{"compound": "GaN(0001) with three NH2 and one NH3 per four top-layer Ga atoms, one on each", "system": "etch step *Ga + *NH2 + HF(g) → *Ga-F + NH3(g) (HF turning NH2 into NH3), simulation cell with a 1.05 nm² cross-section parallel to the surface", "method": "r2SCAN+rVV10", "remark": "the polar slab has an unscreened field; the saddle covers only a later part of the step", "ZPE correction to Ea, referenced to the start of the path [eV]": 0.04, "zero-point energy correction to the transition-state energy, relative to the separated reactants [eV]": 0.18}